First-principles data

Ru on the Mo site at the (114)[1-10] symmetric tilt grain boundary in C11b MoSi<sub>2</sub> (one solute atom per 0.81 nm²) was studied in RPBE (remark: not checked against measurements), where its segregation energy from a substitutional site in bulk MoSi2 (negative if bound) (most stable site) equals -1.00 eV.

Ti_Si substitution at the coincidence-site-lattice interface between tetragonal MoSi<sub>2</sub>(110) and β-Si<sub>3</sub>N<sub>4</sub>(0001) (one solute atom per 0.53 nm², matched at 3:1 surface cells, rotated by 29.9°, Si3N4 strained by 3.1% and 2.8%) was studied in RPBE (remark: not checked against measurements; an idealized interface, with no sites tried inside the Si3N4), where its segregation energy from a substitutional site in bulk MoSi2 (negative if bound) (most stable site) equals -1.66 eV.

Sb_Si substitutional defect at the coincidence-site interface of tetragonal-phase MoSi<sub>2</sub>(110) and Ta-terminated WC-structured TaN(0001) (one solute atom per 0.71 nm², matched at 4:9 surface cells, rotated by 0.1°, TaN strained by 2.8% and 2.5%) was studied in DFT-r2SCAN (remark: not checked against measurements; an idealized interface, with no sites tried inside the TaN), where its segregation energy from a substitutional site in bulk MoSi2 (negative if bound) (most stable site) equals -0.25 eV.